DFT results

crystal; space group; system; method; remark; result
Sc5Ge3; P63/mcm; (0001) in-plane biaxial strain of -1.5%; r2SCAN+SOC; -; computed band gap Eg 0.00 eV
IrPt4Ni3; I4/mmm; -; BEEF-vdW; -; "N(E) within ~0.2 eV of EF 1.616 states/eV per atom; near-EF spin polarization -41.39 %; maximum spin magnetic moment on a single atom 0.689 μB"
Hf4CrC2N3; I4mm; using the Ti4CrC2N3 cell parameters; PBEsol; -; computed band gap Eg 0.00 eV
VTaMnGe; F-43m; -; r2SCAN; doubtful: a missing or small moment may come from starting with too little spin, or none; atomic volume 13.9 Å³/atom